Simulation summary

- Zr2O(AsO4)2 in C2/m, monoclinic: r2SCAN meta-GGA highest polar LO phonon frequency 1018 cm⁻¹
- calcium tantalum oxynitride (CaTaO2N) in Pmc2_1, orthorhombic: r2SCAN meta-GGA highest polar LO phonon frequency 1009 cm⁻¹
- nordenskiöldine (CaSn(BO3)2): r2SCAN meta-GGA highest polar LO phonon frequency 1397 cm⁻¹
- erbium ruthenate (Er2Ru2O7) in Fd-3m, cubic: PBEsol+U highest polar LO phonon frequency 699 cm⁻¹